DFT results

DD-r2SCAN gives a vacancy–Si defect pair (V<sub>O</sub>–Si<sub>Hf</sub>) in monoclinic hafnium(IV) oxide (on the O site with 3 Hf neighbours at a mean 2.08 Å, net spin 0 μB at charge +2 and 1 μB at charge +1) (remark: one charge is never the lowest (negative U); the host also self-traps holes; such values missed their lab check) a vertical emission energy if radiative (hole capture at charge +1) of 3.21 eV and a vertical photoionization energy (hole release from charge +2) of 6.06 eV.
RPBE at r2SCAN's lattice gives N on C's site next to O on C's site in 4H-SiC (P63mc) (4H polytype, charge -1, C1 symmetry, local vibrational mode: the 2nd highest of 2, in a phonon gap) (remark: its lab check passed, but had no case like this) a harmonic wavenumber of 647 cm-1.
r2SCAN+rVV10//rev-vdW-DF2 predicts that CH<sub>3</sub>CH(CH<sub>3</sub>)OH adsorbed on the Mo(110) surface with 2.3 preadsorbed EtCp ligands per nm² (1.75 nm² cell) (remark: the same calculation in rev-vdW-DF2 missed its lab check on clean surfaces; the clean surface's cell may differ in width) has a change in adsorption energy from the clean surface (positive if weaker) of 0.42 eV.
GGA-PBEsol predicts that zirconium diffusion along the CSL heterointerface of Cu(111) and Al-terminated α-phase Al<sub>2</sub>O<sub>3</sub>(0001) (matched at 13:4 surface cells, rotated by 13.9°, Al2O3 strained by -4.2% and -4.2%) (remark: the same calculation in r2SCAN missed its lab check; an idealized interface; metastable, as the host can rebuild around the defect; the cell's two interfaces act on each other across the thin layer) has a migration barrier of the Zr interstitial or interstitialcy (along [-101]) of 1.53 eV and a migration barrier of the Zr interstitial or interstitialcy (along [1-21]) of 1.53 eV.
LAK on r2SCAN geometries gives a Zn atom (bonded to 5 O; 3.80 Å from the defect) at an O vacancy with one H 2.8 Å away (charge -1; as H on metal; the missing O was bonded to 4 In; the metals nearest to the vacant site are In at 1.7 Å, In at 2.0 Å, In at 2.2 Å, In at 2.4 Å and Ga at 3.4 Å) in amorphous In-Ga-Zn oxide (In:Ga:Zn = 3:2:1) (remark: such values missed their lab check; a learned potential made the glass; it may ionize in a larger cell; metals trap two of the electrons, and in HSE06 such forms are almost never as stable as charge +1) a quadrupole coupling C_Q of ⁶⁷Zn of 16.2 MHz.
HSE06-D3(BJ)//r2SCAN+rVV10 predicts that the ligand transfer F* + BCl3 → Cl* + BFCl2, which hands Cl to a top Zn atom (originally bonded to 4 F and 1 O) on fluorinated wurtzite ZnO(10-10), with 11.9 F per nm² (1.34 nm² cell) (remark: not checked against measurements; the surface is metastable, as it has a lower form) has an energy of the most strongly bound state found (relative to the separated reactants) of -2.07 eV and a reaction energy (from the most strongly bound state found to the separated products) of 0.89 eV.
LAK on r2SCAN geometries gives a Ga atom (bonded to 4 O; 3.97 Å from the defect) at an O vacancy (charge +2; the missing O was bonded to 2 In and 1 Ga; nearest metals In at 1.9 Å, In at 2.3 Å, Ga at 2.6 Å, Ga at 3.1 Å and In at 3.2 Å) in amorphous In-Ga oxide (In:Ga = 1:1) (remark: such values missed their lab check; a learned potential made the glass) a quadrupole coupling C_Q of ⁷¹Ga of 21.6 MHz.
B3LYP-D4/C-PCM gives Ge–O bond cleavage in Ge(SiH<sub>3</sub>)<sub>3</sub>-OH (a cluster model of SiGe) by HCl in aqueous solution (3 further explicit waters, etchant at 1 mol/L, its parts already together, associative path) (remark: this method missed its lab check) a Gibbs energy rise at 25 °C (between the two points that set ωB97M-V's barrier) of 26.0 kJ/mol.